beta-PtO$_2$ [Pnnm], (1 0 0)-oriented surface, O termination above Pt by r2SCAN => vertical relaxation of surface oxygen (negative towards the centre of the slab) 0.03 Å
ZnZrNb2O8 [P2], Li on Zn's site by HSE06 => (0/−) CTL above the VBM 0.79 eV, (0/−) CTL below the CBM 4.07 eV
SrCuSb [P6$_3$/mmc], (0001)-oriented surface, half a layer of Sr termination above CuSb by r2SCAN+rVV10 => vertical relaxation of surface strontium (negative towards the centre of the slab) -0.35 Å
Zr$_2$Si [I4/mcm], (1 0 1)-oriented surface, Zr termination above Si by r2SCAN => vertical relaxation of surface zirconium (negative towards the centre of the slab) -0.14 Å
TbBi$_2$O$_4$Br [P4/mmm], (1 1 4)-oriented surface, BiO$_2$ termination above TbBr by r2SCAN (remark: 4f levels left out) => calculated band gap at the surface 1.56 eV
SrTeO3·H2O [P21/c], (110) surface, ending in Te over H, from the bulk band edges by HSE06 => E$_{vac}$ − E$_{VBM}$ 6.75 eV
GaAs, Si–Sn complex ($\mathrm{Si_{Ga}}$–$\mathrm{Sn_{Ga}}$) by HSE06 (remark: at or just beyond a band edge in HSE06) => (2+/+) CTL above the VBM 1.44 eV, (2+/+) CTL below the CBM -0.09 eV
Ge$_4$Se$_9$ [Pca2$_1$], P-for-Se substitution ($\mathrm{P_{Se}}$), Wyck. 4a, frac. coords. 0.18 0.54 0.81, most defect-favoring growth limit by r2SCAN+rVV10 with HSE06 band edges => defect formation energy at mid-gap 1.30 eV
C$_{10}$H$_8$CdN$_6$S$_2$ [Cmce], P-for-N substitution ($\mathrm{P_{N}}$), 16g position (0.17, 0.08, 0.15), host decomposition products as atomic reservoirs by r2SCAN+rVV10 with HSE06 band edges => formation energy at the VBM for charge state 0 2.78 eV, formation energy at the VBM for charge state -1 6.20 eV
VCr$_2$Ga [Ama2], (1 0 0)-oriented surface, half a layer of Cr termination above VCrGa, pattern: 1 of 2 that end so by r2SCAN => E$_{vac}$ − E$_F$ 4.15 eV
La$_2$MgRuO$_6$ [R$\bar{3}$], (10$\bar{1}$1)-oriented surface, half a layer of Ru termination above O by r2SCAN => surface formation energy 1.78 J m⁻²
GaN, Mg–S complex ($\mathrm{Mg_{Ga}}$–$\mathrm{S_{N}}$) by HSE06 => pairing energy ($\mathrm{Mg_{Ga}}^{-}$ + $\mathrm{S_{N}}^{+}$ ⇌ ($\mathrm{Mg_{Ga}}$-$\mathrm{S_{N}}$)$^{0}$, > 0 is attractive) 0.64 eV
kesterite-type Cu$_2$MgSnSe$_4$, (0 0 1)-oriented surface, Cu (out of CuSn) termination above 2 Se, from the bulk band edges by HSE06 => E$_{vac}$ − E$_{VBM}$ 6.63 eV
SbOF$_3$ [P$\bar{1}$], (0 1 0)-oriented surface, 2 F termination above Sb, from the bulk band edges by r2SCAN+rVV10 => E$_{vac}$ − E$_{VBM}$ 9.97 eV
B6O [R-3m], (10-11) surface, ending in O over 2 B, from the bulk band edges by r2SCAN => electron affinity 4.19 eV
HfZrO4 [I41md], (110) surface, ending in 2 O over HfZr, from the bulk band edges by r2SCAN => electron affinity 3.51 eV
CaCl$_2$·2H$_2$O [Pbcn] by HSE06 => calculated single-layer band gap 7.17 eV
ScTa$_4$B$_6$ [Cmmm], (0 1 0)-oriented surface, B termination above Ta, Ta, B and B by r2SCAN => direction-averaged surface stress (tensile positive) 3.0 N/m
TaRu$_3$ [P$\bar{6}$m2], dilute Sn impurity by r2SCAN (remark: it replaces Ta) => solution energy at the solubility limit -0.46 eV, change in volume on solute incorporation 2.0 Å³ per solute atom
Na$_2$CrO$_4$·4H$_2$O [P2$_1$/c], (0 1 0)-oriented surface, OH termination above H, from the bulk band edges by HSE06 => E$_{vac}$ − E$_{VBM}$ 8.08 eV
CoSbS3 [Pnma], Pr on Sb's site, in the growth that favours it most by r2SCAN with HSE06 band edges => defect formation energy at mid-gap 0.71 eV
4H-SiC, O in an interstitial position ($\mathrm{O_{i}}$) by HSE06 (remark: further charges may be stable) => (0/2−) CTL above the VBM 2.49 eV, (0/2−) CTL below the CBM 0.65 eV
RbKS [Pnma], native K interstitial ($\mathrm{K_{i}}$), at the chemical potential limit most favorable to the defect by r2SCAN+rVV10 with HSE06 band edges => formation energy at the VBM for charge state +1 -1.31 eV, formation energy at the VBM for charge state 0 2.02 eV
PbSe [Cmcm], (1 3 1)-oriented surface, PbSe termination above PbSe by r2SCAN+rVV10 => surface formation energy 0.40 J m⁻²